Computed values

| Crystal | Symmetry | System | Method | Remark | Result |
|---|---|---|---|---|---|
| BrCrSe | P3m1, trigonal | - | r2SCAN+rVV10 | - | layer thickness d (between outermost atomic centres) 2.94 Å; lattice strain on going from bulk to free-standing monolayer -0.2 %; stacking period per layer in the parent crystal 6.16 Å; closest atomic contact between neighboring layers 3.85 Å |
| PdSr | Cmcm, orthorhombic | (110) facet, top layer Sr, then Pd | DFT-r2SCAN | - | mean of the two principal surface stresses (tension positive) 1.0 N/m |
| CoIr | I41/amd | (112) surface, ending in CoIr over CoIr | DFT-r2SCAN | - | surface energy per unit area 2.2 J/m² |
| Li23Sr6 | Fm-3m, cubic | (110) facet, top layer Li11Sr2, then 2 Li | DFT-r2SCAN | - | E_vac − EF 3.0 eV |
| O12Y4Zr3 | P1, triclinic | - | DFT-r2SCAN | - | E above hull 7 meV per atom; cohesive energy per atom 7.40 eV per atom; volumetric mass density 5.48 g/cm³ |
| BLi3S3 | Pnma, orthorhombic | beryllium substituting for boron | DFT-HSE06 | - | (+1/−1) CTL above the VBM 0.92 eV; (+1/−1) CTL below the CBM 3.21 eV |
| SrBi2O4 | C2/m | - | r2SCAN+rVV10 | - | electron affinity EEA of the free-standing monolayer 1.30 eV; layer thickness d (between outermost atomic centres) 6.76 Å; stacking period per layer in the parent crystal 9.59 Å; closest atomic contact between neighboring layers 3.40 Å |
| DyAl3Cl12 | P3112 | (10-10) surface, ending in 2 Cl over 2 Al, 4 Cl, 2 Cl, Dy (out of DyCl2) and 4 Cl, from the bulk band edges | DFT-HSE06 | 4f levels left out | ionization energy 9.5 eV |